Computed values

| formula | symmetry | case | functional | remark | result |
|---|---|---|---|---|---|
| gas-phase EI fragmentation pathway Ru(CO)(PF₃) + e⁻ → [Ru(CO)]⁺ + PF₃ + 2e⁻ | - | - | CCSD(T)//ωB97X-D3(BJ) | not checked against measurements; a large triples correction; a ground state's spin is unsure | 0 K thermochemical limit for the reaction 9.42 eV |
| α-quartz silica | P3₂21 | native O interstitial next to a Sn substitutional on Si, charge +1, spin 1/2, about C1 symmetry, nucleus: Si with 4 O at 1.60 to 1.62 Å, 3.5 Å from the atom with the most spin | HSE06 | the isotropic part lacks core polarization | Fermi-contact hyperfine coupling a for silicon-29 0.61 MHz; anisotropic ²⁹Si hyperfine constant b (A∥ = a + 2b) -0.30 MHz |
| gallium zinc oxide (amorphous, 5 Ga per 1 Zn) | - | O atom (neighbours Ga at 1.96 Å (which has 4 O), Ga at 1.96 Å (5 O), Ga at 2.01 Å (5 O), Ga at 2.12 Å (4 O); 2.38 Å from the defect) at an O vacancy (charge +1; the missing O was bonded to 2 Ga and 1 Zn; nearest metals Ga at 1.6 Å, Ga at 1.7 Å, Zn at 2.2 Å, Ga at 2.9 Å and Ga at 3.2 Å) | r2SCAN | a learned potential made the glass; this form is never the stable one in HSE06 | site-projected s spin magnetisation (PAW sphere) 0.017 electrons; p contribution to the atom's net spin in its projector augmented-wave (PAW) sphere 0.105 electrons |
| Hf single atom + V_S(top) in free-standing 1T-PtS₂ monolayer | - | - | RPBE on r2SCAN+rVV10 geometries | not checked against measurements; assumes that the spin changes freely; a lower state that displaces an atom of the sheet isn't counted; a site away from the opening is lower | penetration barrier through the sheet from the most stable site 3.46 eV |
| gaseous Ti(vinyl)(OMe)2 | - | name: dimethoxo(vinyl)titanium | ωB97M-V//ωB97X-D3(BJ) | not checked against measurements | adiabatic ionization energy (rearranged cation) 6.46 eV |
| C54 TiSi2 | Fddd | B on Si's site | PBEsol | not checked against measurements | minimum principal component of the elastic dipole tensor (positive = expansive) -7.5 eV; second-largest principal component of the elastic dipole tensor (positive if the defect expands the lattice) -5.0 eV; P1 (elastic dipole principal values ordered P1 ≥ P2 ≥ P3, positive for dilatation of the crystal) -4.6 eV |
| gas-phase ligand exchange Cu(Me-amd) + AlH3 → CuH + AlH2(Me-amd) | - | Me-amd: N,N'-dimethylacetamidinate | r2SCAN-D4//ωB97X-D3(BJ) | not checked against measurements | 298 K enthalpy of the transition structure for elementary step 2 of 2 on the singlet PES relative to infinitely separated reactants -262.5 kJ/mol |
| HF/Ir(211) adsorption system | - | - | rev-vdW-DF2 | - | F-H bond length of the adsorbed species 0.96 Å |
| aqueous [Co(HPO4)(H2O)5]⁺ | - | octahedral, singlet, ligand bound by 1 phosphoryl O, protonated at phosphoryl O; ligand, in any protonation state: phosphate | B3LYP-D4/C-PCM with no outer waters | - | maximum harmonic vibrational wavenumber 3780 cm-1 |
| gallium zinc oxide (amorphous, 2 Ga per 1 Zn) | - | Ga atom (bonded to 4 O at 1.84 to 1.90 Å), pristine structure from quench run 1 | HSE06 on r2SCAN geometries | such values missed their lab check; a learned potential made the glass | ⁷¹Ga C_Q 16.8 MHz |
| SiO₂/strained-Si₀.₇₅Ge₀.₂₅(001) (in-plane lattice constant of Si) | - | Si atom (bonded to 3 O at 1.63 to 1.65 Å and 1 Si at 2.47 Å; 1.4 Å from the defect's centre; 5.9 Å into the amorphous SiO2 from the interface) at an O vacancy (charge 0; 5.6 Å into the amorphous SiO2 from the interface) in a stack | PBEsol ΔSCF on HSE06 geometries | atoms' shifts narrowly missed their lab check; one small model of the interface; the alloy is an ordered stand-in; the frozen core made Si's shifts 12% too large in test molecules | ΔBE (Si 2p, same atom, with defect minus without) -0.54 eV; initial-state component of the Si 2p CLS vs. the same atom in the defect-free cell -0.04 eV; core-hole screening contribution to the Si 2p shift with respect to the same atom in the absence of the defect -0.50 eV |
| CaNi₂As₂ | I4/mmm | DFT-r2SCAN optimised crystal structure | r2SCAN | - | ballistic-limit conductance per cross-sectional area, current crossing the (001) plane 0.707 ×10¹⁵ S/m²; ballistic-limit conductance per cross-sectional area, current crossing the (100) plane 0.547 ×10¹⁵ S/m²; ballistic-limit conductance per cross-sectional area, current crossing the (110) plane 0.544 ×10¹⁵ S/m²; ballistic-limit conductance per cross-sectional area, current crossing the (101) plane 0.581 ×10¹⁵ S/m²; ballistic-limit conductance per cross-sectional area, current crossing the (111) plane 0.564 ×10¹⁵ S/m² |
| zinc-blende cadmium telluride | F4̄3m | interstitial H, charge -1, C2v symmetry, local vibrational mode: the highest of 3, an asymmetric Cd-H-Cd stretch | HSE06 at r2SCAN's lattice | - | harmonic wavenumber for a supercell of 64 lattice sites with single-k-point sampling 1134 cm-1 |
| gas-phase ligand exchange Rh(C2H4)2(acac) + BH3 → RhH(C2H4)2 + BH2OC(CH3)(CHC(CH3)(O)) | - | acac: acetylacetonate | PBE0-D3(BJ)//ωB97X-D3(BJ) | not checked against measurements | enthalpy change from reactants to products at 298 K -56.5 kJ/mol |
| AsMe3 adsorbed on hydroxylated α-Al2O3(0001), with 15.3 bridging OH per nm² | - | coverage 0.73 per nm², intact | rev-vdW-DF2//r2SCAN+rVV10 | not checked against measurements | electronic adsorption energy ΔE_ads, exothermic negative -0.46 eV |
| BaGe | Cmcm | r2SCAN structure, axes c < a < b | r2SCAN + Boltzmann transport with a constant relaxation time | this method missed its lab check on Hall coefficients for a constant mean free path; the mean Hall coefficient's sign depends on the scattering that is assumed; so anisotropic that a polycrystal's value can lie far from the mean | low-field Hall coefficient R0 for H ∥ a at T = 295 K 5.79 ×10⁻¹⁰ m³/C; ordinary low-field Hall coefficient RH for B ∥ b at 295 K (negative for electrons) 36.3 ×10⁻¹⁰ m³/C; ordinary Hall resistivity per unit field ρH/B at 295 K for weak B along c (negative for electron-like conduction) -23.8 ×10⁻¹⁰ m³/C; ordinary RH at 295 K (low-field limit, directional average, negative if electron-like) 6.09 ×10⁻¹⁰ m³/C |